r2SCAN meta-GGA gives Ga3Pd2Mg2 (space group C2/m) an average Bader charge of Mg of 1.58 e, an average Bader charge of Pd of -1.50 e and an average Bader charge of Ga of -0.05 e.
r2SCAN meta-GGA gives In3Ta4Y2C3 (space group C2/c) an average Bader charge of Y of 1.65 e, an average Bader charge of Ta of 1.28 e, an average Bader charge of In of -0.78 e and an average Bader charge of C of -2.03 e.
r2SCAN meta-GGA predicts that Fe4KRbS6 (space group Amm2) has an average Bader charge of Rb of 0.85 e, an average Bader charge of K of 0.87 e, an average Bader charge of Fe of 0.99 e and an average Bader charge of S of -0.95 e.
r2SCAN meta-GGA gives CaYNi10 (space group Pmmm) an average Bader charge of Ca of 1.35 e, an average Bader charge of Y of 1.74 e and an average Bader charge of Ni of -0.31 e.
r2SCAN meta-GGA predicts that Hf4Ni3Ir (space group Pm) has an average Bader charge of Hf of 1.56 e, an average Bader charge of Ni of -1.34 e and an average Bader charge of Ir of -2.21 e.
r2SCAN meta-GGA gives AuNb7 (space group P4/mmm) an average Bader charge of Nb of 0.21 e and an average Bader charge of Au of -1.50 e.
r2SCAN meta-GGA gives C14 Cr2Nb an average Bader charge of Nb of 0.78 e and an average Bader charge of Cr of -0.39 e.
r2SCAN meta-GGA predicts that ZnIr3Mg2 (space group P63/mmc) has an average Bader charge of Mg of 1.64 e, an average Bader charge of Ir of -1.21 e and an average Bader charge of Zn of 0.35 e.
r2SCAN+rVV10 predicts that PbTl2Ge2S6 (space group C2/c) has an average Bader charge of Tl of 0.67 e, an average Bader charge of Pb of 1.11 e, an average Bader charge of Ge of 1.41 e and an average Bader charge of S of -0.88 e.
r2SCAN meta-GGA gives CaPdGe2 (space group Immm) an average Bader charge of Ca of 1.40 e, an average Bader charge of Pd of -0.85 e and an average Bader charge of Ge of -0.28 e.
r2SCAN+rVV10 gives Bi2PdSr (space group Cmcm) an average Bader charge of Sr of 1.43 e, an average Bader charge of Pd of -0.69 e and an average Bader charge of Bi of -0.37 e.
r2SCAN meta-GGA gives Y5In2O2 (space group Imma) an average Bader charge of Y of 1.53 e, an average Bader charge of In of -2.28 e and an average Bader charge of O of -1.54 e.